Q: What does r2SCAN+D3(BJ)-ATM give for MgLa2SnO6 (R-3) (+2.4% uniaxial strain along [0001])?
A: The lowest optical phonon at the zone centre (negative if imaginary) is -55.36 cm⁻¹, the mean electronic relative permittivity is 4.266, the long-wavelength refractive index (mean over directions) is 2.065 and the birefringence (extraordinary less ordinary index) is -0.069.

Task: estimate the r2SCAN+D4 result for tetragonal Cs2Mg2PBi (P4mm).
Answer: formation energy -0.64 eV per atom

Q: What does PBEsol give for rhombohedral Ag5Pd intermetallic (R32)?
A: The density of states within about 0.2 eV of the Fermi level is 0.289 states/eV per atom.

Task: estimate the PBEsol result for TaNb5N10 (Cm).
Answer: longitudinal speed of sound in a polycrystal 7.472 km/s, transverse speed of sound in a polycrystal 3.775 km/s and elastic Debye temperature 540.5 K